First-principles data

a-InGaZnO4 (cooling rate 3 K/ps), Ga atom (bonded to 4 O; 2.40 Å from the defect) at interstitial H (charge +1; as a hydroxyl; nearest metals Zn at 2.3 Å, Ga at 2.4 Å, In at 2.5 Å, In at 2.8 Å and Zn at 3.0 Å) / r2SCAN meta-GGA (remark: such values missed their lab check; a learned potential made the glass; includes a lasting rearrangement of the glass) / ⁷¹Ga quadrupolar coupling constant C_Q -20.7 MHz / EFG asymmetry parameter η 0.51